Simulation summary

Task: estimate the r2SCAN+rVV10 result for the reaction P=O + H2 → P(H)-OH of one molecule with one P=O bond in phosphosilicate glass (P/Si molar ratio 0.125, simulated as Si32P4O74) (at one 1.46 Å bond picked for a low transition state, with the attacked P bonded to 4 O, and the double bond's O to 1 P, in the product) (remark: the glass is a bond-switching model).
Answer: attacked-P Bader charge 3.53 e, atoms-in-molecules (AIM) charge of the double bond's oxygen -1.40 e, atoms-in-molecules (AIM) net charge of the molecule's attacking hydrogen -0.48 e and Bader charge q(H) of the transferred atom 0.64 e